First-principles data

When Ruddlesden-Popper Ba2ZrO4 in I4/mmm is calculated with r²SCAN for the defects, against the other code's G0W0 band edges, the p-type Fermi-level pinning energy relative to the G₀W₀ valence band maximum is 1.26 eV and the n-type dopability limit EC − EF (EC from one-shot GW) is -0.27 eV.
We ran r²SCAN+rVV10 for the defects, against the other code's G0W0 band edges on CdGaON in Pca21 and found that its p-type Fermi-level pinning energy relative to the G₀W₀ valence band maximum is 2.09 eV and its n-type dopability limit EC − EF (EC from one-shot GW) is -1.35 eV.